- ordered Sc<sub>0.5</sub>Al<sub>0.5</sub>N [P4/nmm, tetragonal]: r²SCAN theoretical minimum vertical band gap 0.639 eV